Calculated properties

Crystal  Case  Functional  Remark  Formation energy (charge +1) [eV]  Formation energy (charge -1) [eV]
N on O's site in amorphous In-Ga-Zn oxide (In:Ga:Zn = 4:1:1)  at an O site originally bonded to Ga at 1.98 Å, In at 2.11 Å, In at 2.23 Å, In at 2.43 Å, Fermi level at the conduction band minimum, against ½N2 and ½O2  HISS  a learned potential made the glass; not checked against measurements, and a related check on crystals missed; one site in one model  6.34  4.43